Simulation summary

crystal & symmetry & functional & states at the Fermi level [per eV per atom] \\
\hline
Ga4 Pt2 Zn1 & R-3m & r²SCAN & 0.42 \\
Co2 La8 Pt3 & C2/m & r²SCAN & 0.78 \\
CuAu5Al & Cmcm & r²SCAN & 0.25 \\
ZrTiCo & Imma & r²SCAN & 0.71 \\